First-principles data

tetragonal ordered VGa0.5Al2.5 (space group P4/mmm) / DFT-r2SCAN / spin polarisation of the current, negative for the minority spin: 0.0 % / lowest plasma frequency of any direction: 1.25 eV / highest plasma frequency of any direction: 1.33 eV / resistivity times mean free path: 88.2 10⁻¹⁶ Ω m² / resistivity times mean free path, along the best axis: 84.5 10⁻¹⁶ Ω m² / resistivity times mean free path, along the worst axis: 90.2 10⁻¹⁶ Ω m²
tetragonal Co1 Ga8 Lu2 (space group P4/mmm) / DFT-r2SCAN / spin polarisation of the current, negative for the minority spin: 0.0 % / lowest plasma frequency of any direction: 3.52 eV / highest plasma frequency of any direction: 5.87 eV / resistivity times mean free path: 14.2 10⁻¹⁶ Ω m² / product of resistivity and mean free path along the best axis: 11.5 10⁻¹⁶ Ω m² / resistivity times mean free path, along the worst axis: 27.6 10⁻¹⁶ Ω m²
tetragonal silver(I,III) oxide (space group P42/mmc) / DFT-r2SCAN / spin polarisation of the current, negative for the minority spin: 0.0 % / lowest plasma frequency of any direction: 2.95 eV / highest plasma frequency of any direction: 4.02 eV / resistivity times mean free path: 17.7 10⁻¹⁶ Ω m² / resistivity times mean free path, along the best axis: 12.7 10⁻¹⁶ Ω m² / resistivity times mean free path, along the worst axis: 22.0 10⁻¹⁶ Ω m²
rhombohedral Hg8 Sr3 Te2 Tl3 (space group R-3m) / r²SCAN+rVV10 / spin polarisation of the current, negative for the minority spin: 0.0 % / root-mean-square Fermi velocity: 6.97 10⁵ m/s / resistivity times mean free path: 26.9 10⁻¹⁶ Ω m² / resistivity times mean free path, along the best axis: 18.1 10⁻¹⁶ Ω m² / highest plasma frequency of any direction: 4.48 eV / difference between the highest and the lowest plasma frequency: 3.83 eV